Calculated properties

We ran MACE-MPA-0 (machine-learned potential) on MoV2C (space group Cmcm) and found that its B$_0$ is 251 GPa.
When K5AgO2Te (space group P4/mmm) is calculated with HSE06, the B$_0$ is 23 GPa.
When W$_2$RuPt$_2$Si$_4$ (space group P3m1, trigonal) is calculated with PBEsol, the B$_0$ is 202 GPa.
We ran HSE06+D3 on AlBr$_2$I (space group C2/m, monoclinic) and found that its B$_0$ is 15 GPa.
In experiments on unstrained SnTe (cubic, Fm-3m), the bulk modulus is 44.7 GPa (single crystal, 150 K, from single-crystal elastic constants). We ran r2SCAN on SnTe (space group P6$_3$/mmc, hexagonal) (with the lattice vectors of PbTe) and found that its B$_0$ is 31 GPa.
When RuNiCo4 (space group C2/m) is calculated with SevenNet-l3i5 (machine-learned potential), the B$_0$ is 197 GPa.
We ran MACE-MPA-0 (machine-learned potential) on CaSn3 (space group Pm-3m) and found that its B$_0$ is 42 GPa.
When InAl$_5$PAs$_5$ (space group Pmm2, orthorhombic) is calculated with r2SCAN, the B$_0$ is 75 GPa.
When Sr$_3$CaO (space group Pm-3m, cubic) is calculated with PBEsol, the B$_0$ is 28 GPa.
We ran r2SCAN on Cs$_2$PdTeO$_6$ (space group P-3m1, trigonal) and found that its B$_0$ is 37 GPa.
We ran AM05 on SrPtBr6 (space group R-3) and found that its B$_0$ is 29 GPa.
We ran r2SCAN on ordered Ba$_2$AuSb$_{0.5}$P$_{0.5}$ (space group P2/m, monoclinic) (with the lattice vectors of Ba$_4$Au$_2$AsP) and found that its B$_0$ is 31 GPa.